Computed values

hexagonal ZnS by PBE0@PBE → calculated smallest direct gap 4.212 eV; vs experiment: band gap 3.91 eV (2H, 2 K, gap at Gamma)
ZrPCl (P3m1), +1.2% biaxial strain parallel to (0001) by GW (G₀W₀@PBE) → calculated smallest direct gap 2.623 eV